formula & symmetry & case & functional & remark & result \\
\hline
Al$_3$In$_2$P$_2$As$_3$ & Cm, No. 8 & Sn atom occupying an Al lattice site (SnAl) (next to 1 As and 3 P), substitution level 1/15 & r2SCAN meta-GGA & - & a 13.49 Å; b lattice parameter 4.113 Å; lattice constant c 10.01 Å; average distance from the dopant site to its 4 nearest neighbors 2.632 Å; relative change in volume per atom 1.419 % \\
InCoMn$_2$ & F$\bar{4}$3m, No. 216 & Zn atom occupying a Co lattice site (ZnCo), substitution level 1/8 & DFT (PBEsol) & doubtful & substitutional energy 0.4 eV \\
Sn$_3$In$_{12}$Mg & P4/mmm, No. 123 & neutral Sn antisite on the In site (SnIn) (site 4 of 5), 32-site supercell, all Δμ = 0 relative to the elemental phases & DFT-LDA & doubtful: it includes the strain energy of another functional's geometry & energy of formation 0.1 eV \\
RuI3 & P63/mcm & Mn substituting for Ru, 1 in 6 & r2SCAN meta-GGA & - & spin polarization near the Fermi level 37.52 %; total spin magnetic moment of the cell 1.115 Bohr magnetons; maximum atom-resolved spin moment 4.244 Bohr magnetons \\